PW6B95-D3(BJ)//ωB97X-D3(BJ) predicts that the reactant complex of the gas-phase protolysis Nb(NH2)F4 + NH3 → Nb(NH2)2F3 + HF (singlet) (remark: not checked against measurements) has an enthalpy at 298 K with respect to the infinitely separated reactants of -82.9 kJ mol⁻¹. PW6B95-D3(BJ)//ωB97X-D3(BJ) predicts that the encounter complex for gas-phase conversion of ScCl3 and GeH4 into ScHCl2 and GeH3Cl by ligand exchange (multiplicity = 1) (remark: not checked against measurements) has an enthalpy at 298 K with respect to the infinitely separated reactants of -41.5 kJ mol⁻¹. PW6B95-D3(BJ)//ωB97X-D3(BJ) predicts that the pre-reactive complex for the oxidative addition reaction IrCl3 + CH3CH2I → Ir(C2H5)Cl3I in the gas phase (spin triplet) (remark: not checked against measurements; strong spin-orbit coupling is left out) has an enthalpy at 298 K with respect to the infinitely separated reactants of -109.6 kJ mol⁻¹. ωB97M-V//ωB97X-D3(BJ) gives the reactant complex of the gas-phase protolysis Zr(N(CH3)2)4 + N2H4 → Zr(N(CH3)2)3(NH2NH) + HN(CH3)2 (singlet) (remark: not checked against measurements) an enthalpy at 298 K with respect to the infinitely separated reactants of -55.1 kJ mol⁻¹. PW6B95-D3(BJ)//ωB97X-D3(BJ) gives the product complex of the gas-phase ligand exchange Sc(N(CH3)2)3 + Si2H6 → ScH(N(CH3)2)2 + CH3N(CH3)SiH2SiH3 (multiplicity = 1) (remark: not checked against measurements) an enthalpy at 298 K with respect to the infinitely separated reactants of -60.1 kJ mol⁻¹. r²SCAN-D4//ωB97X-D3(BJ) predicts that the initial complex formed between NiCl2 and HBr in the gas phase before protolytic cleavage to NiBrCl and HCl (spin triplet) (remark: not checked against measurements) has an enthalpy at 298 K with respect to the infinitely separated reactants of -38.6 kJ mol⁻¹. PW6B95-D3(BJ)//ωB97X-D3(BJ) gives an intermediate of the gas-phase ligand exchange Ru(MeCp)2 + Al(CH3)3 → Ru(MeCp)(CH3) + Al(MeCp)(CH3)2 (S = 0, new bonds formed and old bonds not yet broken) (remark: not checked against measurements) an enthalpy at 298 K with respect to the infinitely separated reactants of 119.2 kJ mol⁻¹. ωB97M-V//ωB97X-D3(BJ) predicts that the reactant complex of the gas-phase protolysis HfI4 + H2O2 → Hf(OOH)I3 + HI (singlet) (remark: not checked against measurements) has an enthalpy at 298 K with respect to the infinitely separated reactants of -59.2 kJ mol⁻¹. PBE0-D3(BJ)//ωB97X-D3(BJ) gives the product complex of the gas-phase ligand exchange V(N(CH3)2)4 + AlCl3 → V(N(CH3)2)3Cl + Al(N(CH3)2)Cl2 (doublet spin state) (remark: not checked against measurements) an enthalpy at 298 K with respect to the infinitely separated reactants of -179.9 kJ mol⁻¹. r²SCAN-D4//ωB97X-D3(BJ) predicts that the product complex of the gas-phase oxygen transfer NbHCp2 + N2O → NbH(O)Cp2 + N2 (triplet) (remark: not checked against measurements) has an enthalpy at 298 K with respect to the infinitely separated reactants of -152.1 kJ mol⁻¹. PBE0-D3(BJ)//ωB97X-D3(BJ) predicts that the reactant complex of the gas-phase oxidative addition MoCp2 + GeH4 → MoH(GeH3)Cp2 (spin triplet) (remark: not checked against measurements) has an enthalpy at 298 K with respect to the infinitely separated reactants of -11.1 kJ mol⁻¹. PW6B95-D3(BJ)//ωB97X-D3(BJ) gives the product complex of the gas-phase ligand exchange Ta(CH3)3Cl2 + AlCl3 → Ta(CH3)2Cl3 + Al(CH3)Cl2 (singlet) (remark: not checked against measurements) an enthalpy at 298 K with respect to the infinitely separated reactants of -86.2 kJ mol⁻¹.